{"compound": "a-Ga-Zn-O (cation ratio Ga:Zn = 5:1)", "system": "Ga atom (bonded to 4 O; 3.60 Å from the defect) at an O vacancy (charge +2; the missing O was bonded to 3 Ga; nearest metals Ga at 1.9 Å, Ga at 2.8 Å, Ga at 2.9 Å, Ga at 3.1 Å and Ga at 3.6 Å)", "method": "LAK on r2SCAN geometries", "remark": "such values missed their lab check; a learned potential made the glass; includes a lasting rearrangement of the glass", "⁷¹Ga C_Q [MHz]": -15.9}
{"compound": "the aqueous cleavage of the Si-Si bond of SiH2-SiH2 in the ring SiH2(SiH2)4 (a cluster model of amorphous silicon) by HF", "system": "3 further explicit waters, etchant at 1 mol/L, direct path with no adduct", "method": "LC-ωPBE-D3(BJ)/SMD//B3LYP-D4", "remark": "this method missed its lab check; the change with temperature is unreliable", "log10 of the reaction rate per bond in 1/s from the Eyring equation at 80 °C with 1 M etchant": -6.0}
{"compound": "zinc-blende ZnS(110), with one H2S for each top Zn, a third of them split into SH and H", "system": "recoil ejection of Zn(SH) from the surface, single trajectory, recoil energy 10.83 eV, whole Zn(SH) group kicked along the outward surface normal, 3 Zn–S bonds to the surface, group's Zn atom 2.71 Å below the topmost atom, 1.22 nm² cell, 0 K", "method": "r2SCAN molecular dynamics", "ΔE_pot at 275.52 fs [eV]": 7.92}
{"compound": "HfO2", "space_group": "Pca21", "system": "Lu on Hf's site, charge 0, spin 1/2, about C1 symmetry, nucleus: Hf with 7 O at 2.05 to 2.20 Å, 3.17 Å from the atom with the most spin", "method": "r2SCAN on HSE06 geometries", "remark": "a lower, rearranged state exists; the defect's images may have set the spin's place; the electron may be partly the host's own; the isotropic part lacks core polarization", "isotropic hyperfine coupling constant of ¹⁷⁷Hf [MHz]": -8.02, "¹⁷⁷Hf anisotropic hyperfine parameter b (A∥ = a + 2b) [MHz]": -0.22}
{"compound": "amorphous mixed oxide of indium, gallium and zinc in the atomic proportions 3:2:1", "system": "Zn atom (bonded to 4 O; 2.57 Å from the defect) at interstitial H (charge -1; as a hydroxyl; nearest metals Ga at 2.3 Å, Ga at 2.6 Å, Zn at 2.6 Å, Ga at 2.7 Å and In at 2.9 Å)", "method": "r2SCAN meta-GGA", "remark": "not checked against measurements; a learned potential made the glass; it may ionize in a larger cell; metals trap two of the electrons, and in HSE06 such forms are almost never as stable as charge +1; without the cell's charged background, about 0.2 eV higher per unit of positive charge; with the core hole its sign may differ", "initial-state contribution to the Zn 1s binding energy shift from the average over Zn atoms in the defect-free film [eV]": 0.42, "change in the atom's initial-state Zn 1s binding energy on introducing the defect [eV]": 0.41}
{"compound": "amorphous mixed oxide of indium, gallium and zinc in the atomic proportions 3:1:2", "system": "21 O atoms (those within 4 Å of the defect) at an O vacancy with one H 4.4 Å away (charge -1; as H on metal; the missing O was bonded to 3 In; the metals nearest to the vacant site are In at 1.5 Å, In at 2.2 Å, Ga at 2.5 Å, In at 2.7 Å and In at 3.5 Å)", "method": "r2SCAN meta-GGA", "remark": "not checked against measurements; a learned potential made the glass; it may ionize in a larger cell; metals trap two of the electrons, and in HSE06 such forms are almost never as stable as charge +1; includes a lasting rearrangement of the glass; without the cell's charged background, about 0.2 eV higher per unit of positive charge", "average O 1s XPS binding-energy shift (initial-state approximation, referenced to the same atoms without the defect) [eV]": 0.02}
{"compound": "MgO(100) with each replaced O exchanged for 2 Cl, 5.7 per nm², starting from the bare surface", "system": "recoil ejection of Mg from the surface, individual trajectory of magnesium recoiling perpendicularly outward from 1.42 Å below the slab's highest atom, initial kinetic energy 11.52 eV, 6 Mg–Cl bonds to the surface, 0 K, 1.41 nm² cell", "method": "r2SCAN molecular dynamics", "restoring force on the magnesium atom at t = 5.68 fs [eV/Å]": 1.49, "restoring force on the magnesium atom at t = 11.53 fs [eV/Å]": 1.57, "restoring force on the magnesium atom at t = 16.58 fs [eV/Å]": 1.51, "restoring force on the magnesium atom at t = 22.86 fs [eV/Å]": 2.63, "restoring force on the magnesium atom at t = 29.65 fs [eV/Å]": 3.55, "restoring force on the magnesium atom at t = 36.03 fs [eV/Å]": 3.08}
{"compound": "a single Re adatom on Ta(110)", "method": "RPBE", "remark": "the same calculation in r2SCAN+rVV10 missed its lab check on metal adatoms", "E_ads (vs. isolated atom, negative = bound) [eV]": -6.339}
{"compound": "the reaction TiCp2* → Ti(Cp)* + (Cp)* on Si/Ti-terminated Ti5Si3(0001)", "method": "RPBE//rev-vdW-DF2", "remark": "the program warned about an electronic state", "forward barrier Ea,fwd, referenced to the adsorbed reactant [eV]": 0.31}
{"compound": "orthorhombic (Pca2_1) Hf0.5Zr0.5O2(001) ferroelectric capacitor with Ta-terminated TaN(111) electrodes at zero bias", "system": "single-domain ordered alloy with 8 cation layers, abrupt contacts to rock-salt TaN strained to the film's lattice, zero of polarization at cubic fluorite, polarized toward the top contact, where 1/2 F is added per outermost cation", "method": "r2SCAN+rVV10", "remark": "not checked against measurements", "average out-of-plane polar cation–anion displacement in the bulk [Å]": 0.29}
{"compound": "gas-phase dissociative ionization e⁻ + Zr(NMe2)3(OSiH3) → Zr(NMe2)3 + SiH3O⁺ (rearranged) + 2 e⁻", "method": "ωB97M-V//ωB97X-D3(BJ)", "remark": "not checked against measurements", "thermochemical threshold at 0 K [eV]": 12.01}
{"compound": "sinoite (Si2N2O)", "system": "Cr_Si, charge -1, spin 3/2, about C1 symmetry, nucleus: Si with 1 O at 1.63 Å and 3 N at 1.68 to 1.74 Å, 3.17 Å from the atom with the most spin", "method": "DD-PBE0 on HSE06 geometries", "remark": "the isotropic part lacks core polarization", "isotropic hyperfine constant a(²⁹Si) [MHz]": -8.64, "silicon-29 dipolar hyperfine coupling constant (A∥ − A_iso)/2 [MHz]": -0.78}
{"compound": "GaInZnO4", "space_group": "R3m", "system": "Fe_In, ordered cell, 1 × 10²⁰ defects per cm³, each with charge +2 and 3 unpaired electrons, no phonon scattering by free carriers", "method": "PBEsol (partly with r2SCAN force constants) + T-matrix and Boltzmann transport", "remark": "the same calculation in r2SCAN missed its lab check on dopants that give free carriers; the defect's scattering is probably a little low; leaves out scattering by the defect's spin or reorientation; the change in the bonds probably reaches beyond the atoms calculated; the real, disordered material conducts heat much less well", "κph(300 K) along c [W/mK]": 14.0}
{"compound": "non-crystalline HfO2 confined between the (001) faces of two Ti3AlC electrodes", "system": "O atom (bonded to 1 Ti at 2.04 Å and 2 Hf at 2.04 to 2.08 Å; 2.4 Å from the defect's centre; 2.2 Å into the amorphous HfO2 from the electrode's outer plane) at interstitial H (0.9 Å outside the electrode's outer plane) in a stack", "method": "r2SCAN meta-GGA", "remark": "one small model of the interface; the stack's own moments are left out", "ground-state net Bader charge on the oxygen atom [e]": -1.38, "electron gain on the core-hole atom in bands within about 1 eV of the Fermi level": 0.00}
{"compound": "α-cristobalite SiO2(101) with 4.9 single silanols per nm²", "system": "band of the C-H stretch of CH bonded to two C and Ru (5 modes per cell) at the reacting site before the step O-Ru(C5H5)* + HCOOH → O-Ru(O2CH)* + CpH (earlier: RuCp2 binds at O-H and loses Cp as CpH), 1.6 nm² cell", "method": "r2SCAN+rVV10", "d_avg of the bonds involved in the stretching mode [Å]": 1.081, "Cartesian force constant of the bonded pair projected onto the bond axis [eV/Å²]": 33.7}
{"compound": "saturated GaN(10-10) with one Ga–NH2 bond per topmost Ga and one N–H bond per topmost N", "system": "band of the wag of NH2 bonded to Ga (mixed with the Ga-N stretch of NH2 bonded to Ga; the lower in wavenumber of 2 such; one mode per cell) at the reacting site after the step N-H* + HfCl4 → N-HfCl3* + HCl, in-plane cell area of 1.0 nm²", "method": "DFT (PBEsol)", "remark": "not checked against measurements; the product may have lower forms; less sure, as it couples to atoms that were held", "surface-normal component of the infrared intensity per cell [km/mol]": 8.6}